Calculated properties

rhombohedral SbAsP₆ in R3 by HSE -> energy of formation 0.09 eV per atom
monoclinic Ca₃Ga₄Si₂ in C2/m by r2SCAN+D3(BJ)-ATM -> energy of formation -0.58 eV per atom
rhombohedral Zr₃VSe₈ in R3̄m, 2D sheet, 1L by HSE06+D3(BJ) (remark: doubtful: it includes the strain energy of another functional's geometry) -> energy of formation -1.15 eV per atom
Bi2P2TeS in Pmn21 by r²SCAN (remark: doubtful: it includes the strain energy of another functional's geometry) -> energy of formation 0.01 eV per atom
hexagonal Ti₂PtNiAl₂ in P6̄m2 by HSE (remark: doubtful: it includes the strain energy of another functional's geometry) -> energy of formation -0.76 eV per atom
L12 TiPt3 in Pm-3m by PET-MAD-S 1.6 (machine-learned potential) -> energy of formation -0.92 eV per atom
tetragonal CsF₂ in I4/mmm by GGA-PBEsol -> energy of formation -1.79 eV per atom
tetragonal WMo₂Cr in P4mm by PET-OMat-S (machine-learned potential) -> energy of formation 0.05 eV per atom
tetragonal GdCr₂Si₂ in I4/mmm by HSE (remark: doubtful: it includes the strain energy of another functional's geometry) -> energy of formation -0.24 eV per atom
tetragonal UNI in P4/nmm, 2D sheet, 1L by MACE-MPA-0 (machine-learned potential) (remark: doubtful: it includes the strain energy of another functional's geometry) -> energy of formation -1.40 eV per atom
RuRh3 in I4/mmm by PET-OMAD-S (machine-learned potential) -> energy of formation 0.04 eV per atom
tetragonal RhPt₄ in I4/m by GGA-PBEsol -> energy of formation -0.01 eV per atom